We ran r²SCAN+rVV10 on neutral F in an interstitial position in double perovskite Ca₂FeOsO₆ in No. 14 (40 atoms per supercell) (remark: doubtful) and found that its max. atomic spin moment m_s is 3.926 Bohr magnetons.
When substitutional Cu on the Cd site in Cd₂MnSbO₆ in No. 12 (on 1 of 8 sublattice sites) is calculated with DFT-r2SCAN (remark: not the ground state; doubtful), the a-axis lattice constant is 9.524 Å, the b is 5.418 Å, the c is 5.279 Å, the average distance from the impurity site to the 5 nearest atoms is 2.106 Å and the relative change in volume per atom is -0.852 %.
When strontium thioaluminate in No. 66 is calculated with OFR2, the average volume per atom is 23.0 Å³ per atom.
We ran r²SCAN+SOC on substitutional Au on the Pt site in L12 Pt₃Al (on 1 of 24 sublattice sites) and found that its N(E) within ~0.4 eV of E_F is 0.544 states/eV per atom.
We ran r²SCAN+D3(BJ)-ATM on substitutional Zn on the Al site (site 2 of 2) in Ga₃Al₄N₇ in No. 166 (dopant: Zn, 6.25%) and found that its theoretical maximum gap around the Fermi energy is 2.842 eV and its theoretical E_LUMO − E_HOMO is 0.000 eV.
When MoRu₂Co(112̄0) in No. 187 (slab thickness = 4.0 Å) is calculated with DFT-r2SCAN, the average distance from each atom to its closest neighbor is 2.474 Å, the geometric slab thickness excluding atomic radii is 2.642 Å and the smallest interatomic separation is 2.228 Å.
We ran DFT (LDA) on neutral He in an interstitial position in Ta₂NbMoB₄ in No. 38 (24-atom simulation cell, with respect to the elemental phases) (remark: doubtful: it includes the strain energy of another functional's geometry) and found that its ΔE_f is 5.26 eV.
We ran DFT-r2SCAN on SrMgZnGa₂ in No. 119 and found that its N(E) within ~0.2 eV of E_F is 0.376 states/eV per atom.
We ran optB88-vdW on substitutional Al on the Ga site in Ag₂Ga₂SSe₃ in No. 5 (on 1 of 8 sublattice sites) (remark: doubtful: it includes the strain energy of another functional's geometry) and found that its substitution energy E_sub is -1.10 eV.
We ran DD-RSH-CAM on a neutral Sn vacancy (9-fold site) in Ta4Ni5Sn5 in I-4 (28-atom cell) and found that its theoretical E_LUMO − E_HOMO is 0.140 eV.
When VCo₄Ga₃ in No. 139 is calculated with DFT-PBEsol, the a-axis lattice constant is 4.019 Å, the c is 11.37 Å, the density is 8.966 g/cc, the average distance from each atom to its closest neighbor is 2.451 Å and the smallest interatomic separation is 2.448 Å.
When W₄MoS₆Te₄ in No. 8 is calculated with r²SCAN+D3(BJ), the harmonic average of the effective mass of holes over crystal directions is 1.002 m0.
When BeZnTeS in No. 8 is calculated with DFT-PBEsol, the electron band mass is 0.39 m0.
We ran DFT-r2SCAN on HfNiAuAl(101̄0) in No. 164 (slab thickness = 7.3 Å) and found that its vacuum work function is 4.11 eV.
When ordered Mg₀.₅Hg₀.₅I(112̄0) in No. 166 (slab thickness = 10.2 Å) is calculated with DFT-HSE06, the electron affinity χ is 2.70 eV.
We ran DFT-HSE06 on KTcO₃(001) in No. 11 (slab thickness = 13.0 Å) and found that its electron affinity χ is 2.10 eV.
When Tl₂Cu₂ZrS₄ in No. 12 is calculated with DFT-r2SCAN, the electron band mass is 0.46 m0.
We ran DFT-r2SCAN on CoSeS(001) in No. 198 (slab thickness = 11.1 Å) and found that its N(E) within ~0.2 eV of E_F is 0.596 states/eV per atom.
We ran DFT-r2SCAN on substitutional P on the O site (site 2 of 3) in aluminum tetraoxycarbide in No. 36 (on 1 of 16 sublattice sites) (remark: doubtful) and found that its total magnetic moment per cell is 0.500 Bohr magnetons and its max. atomic spin moment m_s is 0.178 Bohr magnetons.
We ran r²SCAN+SOC on substitutional W on the Hf site (site 3 of 3) in Hf₃Ti₃C₂N₄ in No. 156 (on 1 of 12 sublattice sites) and found that its N(E) within ~0.4 eV of E_F is 0.314 states/eV per atom.
When Y₄AsSe₃ in No. 65 is calculated with WC, the N(E) within ~0.4 eV of E_F is 0.431 states/eV per atom.
We ran HSEsol on a thin (100)-oriented layer of Ca₄GeS₅ (around 9 Å in thickness, indices relative to the ordered structure's axes, outermost Ca exchanged for Pb) and found that its electron affinity χ is 2.47 eV.
When substitutional Se on the S site (next to 3 Ba, 2 Ca and 1 Sr) in Ba₂SrCaS₄ in No. 10 (dopant: Se, 6.25%) is calculated with DFT-HSE06, the a-axis lattice constant is 7.532 Å, the b is 4.347 Å, the c is 7.560 Å, the average distance from the impurity site to the 6 nearest atoms is 3.132 Å and the relative change in volume per atom is 0.713 %.
We ran DFT-HSE06 on LaIrCu in No. 12 and found that its N(E) within ~0.4 eV of E_F is 0.385 states/eV per atom.
We ran PET-MAD-S 1.6 (machine-learned potential) on Sc₄Pb₅Ge₃ in No. 8 and found that its E_form is -0.33 eV atom⁻¹.
When substitutional Mg on the Ca site in beta-calcium tetraborate (on 1 of 4 sublattice sites) is calculated with r²SCAN+D3(BJ)-ATM, the substitution energy E_sub is 2.48 eV.
When a neutral vacancy on the O sublattice (site 3 of 3) in Ca₃MgO₄ in No. 47 (32 atoms per supercell) is calculated with PBE0 (remark: doubtful), the theoretical maximum gap around the Fermi energy is 3.056 eV.
When substitutional Hf on the Ti site in TiV₅ in No. 12 (on 1 of 4 sublattice sites) is calculated with optB86b-vdW, the N(E) within ~0.4 eV of E_F is 1.602 states/eV per atom.
When MoRu₆Al₅(001) in No. 71 (slab thickness = 6.3 Å) is calculated with DFT-r2SCAN, the average distance from each atom to its closest neighbor is 2.562 Å, the geometric slab thickness excluding atomic radii is 4.257 Å and the smallest interatomic separation is 2.547 Å.
We ran r²SCAN+SOC on Ti substituting for Ta in TaW2Mo3 in P4/mmm (1 in 4) and found that its N(E) within ~0.4 eV of E_F is 0.462 states/eV per atom.
We ran r²SCAN+SOC on the (110) surface of Pt5Au in P4/mmm (7.9 Å film) and found that its theoretical E_g is 0.00 eV.
When a neutral vacancy on the Mo sublattice (site 1 of 3) in Mo₃MnGa₂C₂ in No. 156 (32 atoms per supercell) is calculated with DFT-PBEsol, the N(E) within ~0.4 eV of E_F is 0.500 states/eV per atom, the spin polarization near E_F is -10.05 %, the total magnetic moment per cell is 8.129 Bohr magnetons and the max. atomic spin moment m_s is 1.925 Bohr magnetons.